DFT results

HfSnS4 in Cmmm, +2% biaxial strain in the (001) plane by DFT (PBE) (remark: doubtful) => density of electronic states g(E) within roughly 0.2 eV on either side of the Fermi level 0.060 states/eV per atom
Cd3ICl5, two-dimensional (2D) nanosheet by DFT (PBEsol) => electron band mass 0.43 m0